compound; symmetry; system; theory; remark; result
Zr2S2TeSe; -; sheet; revPBE; -; calculated band gap Eg 0.26 eV
InGaSTe; Pmn2₁; -; HSE06@PBE; doubtful: the k-points may have missed a band edge, or a crossing of bands; calculated band gap Eg 1.15 eV
PbSb2O6-type calcium metaantimonate; -; (112̄0)-oriented surface, d_slab = 10.6 Å; r2SCAN; -; electron affinity 4.98 eV
BiSb3Te6; Pm; -; MACE-MPA-0+D3(BJ) (machine-learned potential); -; average volume per atom 32.2 Å³ per atom